Calculated properties

1. C13H14O3S [P-1]: r²SCAN + spin-orbit coupling SOC-induced valence-band spin splitting 0.00 meV, linear-in-k valence-band spin-splitting parameter 0.00 eV Å, CB spin splitting 0.00 meV, conduction-band spin-splitting coefficient α 0.00 eV Å
2. AuSbSe [C2/c]: r²SCAN + spin-orbit coupling SOC-induced valence-band spin splitting 0.00 meV, linear-in-k valence-band spin-splitting parameter 0.00 eV Å, CB spin splitting 0.00 meV, conduction-band spin-splitting coefficient α 0.00 eV Å
3. 19H-SiC: r²SCAN + spin-orbit coupling SOC-induced valence-band spin splitting 0.00 meV, CB spin splitting 0.00 meV
4. C6H14O2S2 [P-1]: r²SCAN + spin-orbit coupling SOC-induced valence-band spin splitting 0.00 meV, linear-in-k valence-band spin-splitting parameter 0.00 eV Å, CB spin splitting 0.00 meV, conduction-band spin-splitting coefficient α 0.00 eV Å